Calculated properties

hydroxylated monoclinic HfO2(-111), with 2.3 terminal OH and 2.3 bridging OH per nm², surface Hf atom (bonded to 6 O, and to Cl of the adsorbate; 1.5 Å below the adsorbate-free surface's top heavy atom) beside intact adsorbed GeCl4, coverage 0.76 per nm²
functional: r²SCAN+rVV10
remark: at best metastable, as a reacted form is lower
shortest Hf-O bond distance: 2.03 angstrom
longest Hf–O bond length: 2.50 angstrom
r(Hf_surf–Cl_ads): 2.54 angstrom